Calculated properties

RhSi (rhodium silicide) in P2_13, migration of a lattice Rh atom into a neighboring V_Rh site, 2.89 Å jump with fractional vector -0.19, -0.31, 0.5 / r²SCAN + a wind-force scattering model (remark: this method missed its lab check; may be far off, as the crystal has few carriers; its sign is often wrong in transition metals) / electron-wind parameter K = ρZ_wind for I ∥ jump vector, counted negative when the wind drives the atom along the electron flow: -176 μΩ cm
TiSi2 in Cmcm, jump of one host Ti atom into a neighboring Ti vacancy, 3.57 Å jump with fractional vector 0, 0, 1 / r²SCAN + a wind-force scattering model (remark: this method missed its lab check; its sign is often wrong in transition metals) / electron-wind parameter K = ρZ_wind for I ∥ jump vector, counted negative when the wind drives the atom along the electron flow: -348 μΩ cm
Ru2Si (ruthenium silicide) in Pnma, migration of a lattice Si atom into a neighboring V_Si site, 3.25 Å jump with fractional vector 0.4, -0.5, 0.2 / LAK + a wind-force scattering model (remark: the same calculation in r2SCAN missed its lab check; its sign is often wrong in transition metals) / electron-wind parameter K = ρZ_wind for I ∥ jump vector, counted negative when the wind drives the atom along the electron flow: 145 μΩ cm
Rh in Fm-3m, vacancy-mediated jump of one Zn solute atom into an adjacent vacant Rh site, 2.69 Å jump with fractional vector 0, 0.5, 0.5 / PBEsol + a wind-force scattering model (remark: the same calculation in r2SCAN missed its lab check; its sign is often wrong in transition metals) / electron-wind parameter K = ρZ_wind for I ∥ jump vector, counted negative when the wind drives the atom along the electron flow: 31 μΩ cm
Mo3Al in Pm-3n, jump of one host Al atom into a neighboring Al vacancy, 4.28 Å jump with fractional vector 0.5, 0.5, 0.5 / r²SCAN + a wind-force scattering model (remark: this method missed its lab check; the scattering model may not suit this case; its sign is often wrong in transition metals) / electron-wind parameter K = ρZ_wind for I ∥ jump vector, counted negative when the wind drives the atom along the electron flow: 143 μΩ cm
Pd2Si in P-62m, jump of one host Pd atom into a neighboring Pd vacancy, 2.85 Å jump with fractional vector 0.26, 0.39, 0.5, from the 3f Pd site to the 3g Pd site / RPBE + a wind-force scattering model (remark: the same calculation in r2SCAN missed its lab check; the crystal distorts easily, so it may depend on the cell; may depend on the cell's size; another atom leaves its site on the way; its sign is often wrong in transition metals) / electron-wind parameter K = ρZ_wind for I ∥ jump vector, counted negative when the wind drives the atom along the electron flow: -70 μΩ cm
AuAl in P21/m, jump of one host Au atom into a neighboring Au vacancy, 3.43 Å jump with fractional vector 0, -1, 0, from the 2e Au site whose nearest neighbor is Al at 2.61 Å to an equivalent one, cell with β = 92° / LAK + a wind-force scattering model (remark: the same calculation in r2SCAN missed its lab check; may depend on the cell's size) / electron-wind parameter K = ρZ_wind for I ∥ jump vector, counted negative when the wind drives the atom along the electron flow: -138 μΩ cm
Ni3Si (nickel silicide) in Pm-3m, migration of a lattice Ni atom into a neighboring V_Ni site, 2.45 Å jump with fractional vector 0.5, 0, 0.5 / RPBE + a wind-force scattering model (remark: the same calculation in r2SCAN missed its lab check; may be far off, as the crystal has few carriers; not relaxed in its magnetic state; its sign is often wrong in transition metals) / electron-wind parameter K = ρZ_wind for I ∥ jump vector, counted negative when the wind drives the atom along the electron flow: -72 μΩ cm
intermetallic IrAl in Pm-3m, migration of a lattice Al atom into a neighboring V_Al site, 2.99 Å jump with fractional vector 1, 0, 0 / LAK + a wind-force scattering model (remark: the same calculation in r2SCAN missed its lab check; the scattering model may not suit this case; the calculated sign isn't robust; its sign is often wrong in transition metals) / electron-wind parameter K = ρZ_wind for I ∥ jump vector, counted negative when the wind drives the atom along the electron flow: -3 μΩ cm
Ta in Im-3m, vacancy-mediated jump of one Ni solute atom into an adjacent vacant Ta site, 2.86 Å jump with fractional vector 0.5, 0.5, 0.5 / LAK + a wind-force scattering model (remark: the same calculation in r2SCAN missed its lab check; its sign is often wrong in transition metals) / electron-wind parameter K = ρZ_wind for I ∥ jump vector, counted negative when the wind drives the atom along the electron flow: 48 μΩ cm
PtSi (platinum silicide) in Pnma, migration of a lattice Si atom into a neighboring V_Si site, 3.61 Å jump with fractional vector 0, -1, 0 / RPBE + a wind-force scattering model (remark: the same calculation in r2SCAN missed its lab check; the crystal distorts easily, so it may depend on the cell; its sign is often wrong in transition metals) / electron-wind parameter K = ρZ_wind for I ∥ jump vector, counted negative when the wind drives the atom along the electron flow: -146 μΩ cm
Ag in Fm-3m, jump of one solute Mn atom into a neighboring Ag vacancy, 2.9 Å jump with fractional vector 0, 0.5, 0.5 / r²SCAN + a wind-force scattering model (remark: this method missed its lab check) / electron-wind parameter K = ρZ_wind for I ∥ jump vector, counted negative when the wind drives the atom along the electron flow: -74 μΩ cm
CoSi (cobalt silicide) in P2_13, migration of a lattice Si atom into a neighboring V_Si site, 2.71 Å jump with fractional vector -0.19, 0.31, 0.5 / RPBE + a wind-force scattering model (remark: the same calculation in r2SCAN missed its lab check; the scattering model may not suit this case; may be far off, as the crystal has few carriers; not relaxed in its magnetic state; its sign is often wrong in transition metals) / electron-wind parameter K = ρZ_wind for I ∥ jump vector, counted negative when the wind drives the atom along the electron flow: 48 μΩ cm
LuSi in Cmcm, jump of one host Lu atom into a neighboring Lu vacancy, 3.75 Å jump with fractional vector 0, 0, -1 / r²SCAN + a wind-force scattering model (remark: this method missed its lab check; its sign is often wrong in transition metals) / electron-wind parameter K = ρZ_wind for I ∥ jump vector, counted negative when the wind drives the atom along the electron flow: -213 μΩ cm
Cu in Fm-3m, vacancy-mediated jump of one Nb solute atom into an adjacent vacant Cu site, 2.53 Å jump with fractional vector 0, 0.5, 0.5 / LAK + a wind-force scattering model (remark: the same calculation in r2SCAN missed its lab check; may depend on the cell's size) / electron-wind parameter K = ρZ_wind for I ∥ jump vector, counted negative when the wind drives the atom along the electron flow: -688 μΩ cm
intermetallic HfAl in Cmcm, migration of a lattice Al atom into a neighboring V_Al site, 4.27 Å jump with fractional vector 0, 0, 1 / RPBE + a wind-force scattering model (remark: the same calculation in r2SCAN missed its lab check; another atom leaves its site on the way; its sign is often wrong in transition metals) / electron-wind parameter K = ρZ_wind for I ∥ jump vector, counted negative when the wind drives the atom along the electron flow: -73 μΩ cm
Mo in Im-3m, vacancy-mediated jump of one Cu solute atom into an adjacent vacant Mo site, 2.73 Å jump with fractional vector 0.5, 0.5, 0.5 / LAK + a wind-force scattering model (remark: the same calculation in r2SCAN missed its lab check; its sign is often wrong in transition metals) / electron-wind parameter K = ρZ_wind for I ∥ jump vector, counted negative when the wind drives the atom along the electron flow: -56 μΩ cm
Ir in Fm-3m, vacancy-mediated jump of one Al solute atom into an adjacent vacant Ir site, 2.72 Å jump with fractional vector 0, 0.5, 0.5 / PBEsol + a wind-force scattering model (remark: the same calculation in r2SCAN missed its lab check; its sign is often wrong in transition metals) / electron-wind parameter K = ρZ_wind for I ∥ jump vector, counted negative when the wind drives the atom along the electron flow: 49 μΩ cm
Ru in P6_3/mmc, vacancy-mediated jump of one Mg solute atom into an adjacent vacant Ru site, 2.64 Å jump with fractional vector 0.33, 0.67, 0.5 / PBEsol + a wind-force scattering model (remark: the same calculation in r2SCAN missed its lab check; its sign is often wrong in transition metals) / electron-wind parameter K = ρZ_wind for I ∥ jump vector, counted negative when the wind drives the atom along the electron flow: 42 μΩ cm
Al2Ti in Cmmm, jump of one host Ti atom into a neighboring Ti vacancy, 3.78 Å jump with fractional vector 0, -0.31, 0, with the a axis shorter than b / LAK + a wind-force scattering model (remark: the same calculation in r2SCAN missed its lab check; may depend on the cell's size; another atom leaves its site on the way; the calculated sign isn't robust; its sign is often wrong in transition metals) / electron-wind parameter K = ρZ_wind for I ∥ jump vector, counted negative when the wind drives the atom along the electron flow: 22 μΩ cm
WSi2 (tungsten silicide) in I4/mmm, migration of a lattice Si atom into a neighboring V_Si site, 2.63 Å jump with fractional vector -0.5, -0.5, -0.17 / LAK + a wind-force scattering model (remark: the same calculation in r2SCAN missed its lab check; the scattering model may not suit this case; the calculated sign isn't robust; its sign is often wrong in transition metals) / electron-wind parameter K = ρZ_wind for I ∥ jump vector, counted negative when the wind drives the atom along the electron flow: -6 μΩ cm
Al8Mo3 in C2/m, jump of one host Mo atom into a neighboring Mo vacancy, 3.63 Å jump with fractional vector 0, -1, 0, from the 2a Mo site to an equivalent one, cell with β = 101° / PBEsol + a wind-force scattering model (remark: the same calculation in r2SCAN missed its lab check; may be far off, as the crystal has few carriers; rough, as its electronic state may switch along the path; not relaxed in its magnetic state; another atom leaves its site on the way; its sign is often wrong in transition metals) / electron-wind parameter K = ρZ_wind for I ∥ jump vector, counted negative when the wind drives the atom along the electron flow: 3428 μΩ cm
Hf2Si in I4/mcm, jump of one host Si atom into a neighboring Si vacancy, 2.59 Å jump with fractional vector 0, 0, -0.5 / LAK + a wind-force scattering model (remark: the same calculation in r2SCAN missed its lab check; the scattering model may not suit this case; its sign is often wrong in transition metals) / electron-wind parameter K = ρZ_wind for I ∥ jump vector, counted negative when the wind drives the atom along the electron flow: 304 μΩ cm
Ti5Si3 (titanium silicide) in P6_3/mcm, migration of a lattice Ti atom into a neighboring V_Ti site, 3.12 Å jump with fractional vector -0.08, 0.33, 0.25, from the 4d Ti site to the 6g Ti site / PBEsol + a wind-force scattering model (remark: the same calculation in r2SCAN missed its lab check; may be far off, as the crystal has few carriers; its sign is often wrong in transition metals) / electron-wind parameter K = ρZ_wind for I ∥ jump vector, counted negative when the wind drives the atom along the electron flow: 122 μΩ cm